Calculated properties

r2SCAN run on nickel silicide (NiSi₂) (#225), palladium diffusion by exchange with a vacancy, on Si's site, paired with a vacancy of Si (remark: not checked against measurements; a lower, disordered structure isn't counted; may not be converged with the cell's size) finished: vacancy–solute binding energy, positive for attraction = -0.25 eV